Calculated properties

- GeAs4Te7 in P-3m1, (10-12) surface: r²SCAN+D4 surface formation energy 0.33 J/m2
- cubic Laves phase HfW2, (110) face: r²SCAN surface formation energy 3.33 J/m2
- FeCoP in #62, (001) face: r²SCAN surface formation energy 1.98 J/m2
- Mg(OH)Cl in #186, (10-11) face: r²SCAN+rVV10 surface formation energy 0.55 J/m2
- In3CrF6 in #148, (11-20) face: r²SCAN (remark: perhaps lowered by a distortion) surface formation energy 0.18 J/m2
- BaMg2UN4 in #42, (110) face: r²SCAN surface formation energy 0.74 J/m2
- YRu2Al10 in Cmcm, (001) surface: r²SCAN surface formation energy 1.40 J/m2
- Ta2Ni3Si in #194, (0001) face: r²SCAN surface formation energy 2.60 J/m2
- Na3InF6 in P21/c, (010) surface: r²SCAN surface formation energy 0.50 J/m2
- CuGa3P2Se2 in #115, (001) face: r²SCAN (remark: may be polar) surface formation energy 1.16 J/m2
- K2Sb4S7 in #15, (20-1) face: r²SCAN+rVV10 surface formation energy 0.38 J/m2
- SrAg6Sn2 in #123, (103) face: r²SCAN surface formation energy 0.73 J/m2
- Zr2GeAs3 in P-4m2, (001) surface: r²SCAN surface formation energy 0.82 J/m2
- Ba3Si4P6 in #11, (10-1) face: r²SCAN+rVV10 surface formation energy 0.73 J/m2
- TiB in #62, (101) face: r²SCAN surface formation energy 3.04 J/m2
- LiZr2Sb3 in #115, (112) face: r²SCAN+rVV10 surface formation energy 0.89 J/m2
- Sc6VO12 in R-3, (31-42) surface: r²SCAN surface formation energy 0.84 J/m2
- Pt12Si5 in #87, (110) face: r²SCAN surface formation energy 1.28 J/m2
- Sr2Nb2O7 in #12, (010) face: r²SCAN surface formation energy 0.71 J/m2
- MnSbSe2Cl in C2/m, (10-1) surface: r²SCAN surface formation energy 0.18 J/m2
- PbS in Pnma, (100) surface: r²SCAN+rVV10 surface formation energy 0.27 J/m2
- Zn3Sn2O7 in #36, (110) face: r²SCAN surface formation energy 1.48 J/m2
- Ag2HfIn in Fm-3m, (311) surface: r²SCAN surface formation energy 1.30 J/m2
- NaBa3O in #38, (011) face: r²SCAN surface formation energy 0.20 J/m2